Simulation summary

Q: What does r2SCAN + T-matrix and Boltzmann transport give for Na on Ga's site in ZnInGaO4 (R3m) (ordered model, charge -2, no free-carrier scattering, 1e20 defects/cm³) (remark: this method missed its lab check on dopants that give free carriers; the defect's scattering is probably a little low; the real, disordered material conducts heat much less well)?
A: The c-axis lattice thermal conductivity κL at room temperature is 15.2 W m-1 K-1.

Task: estimate the TASK on r2SCAN geometries result for Zn-doped GaAlAs2 (P-4m2, 6.25% of Al sites substituted, 6.8×10²⁰ cm⁻³) (ordered alloy supercell, periodic charge-neutral doping, pristine r2SCAN lattice constants, SOC not included) (remark: not checked against measurements).
Answer: number of delocalised holes introduced per dopant 1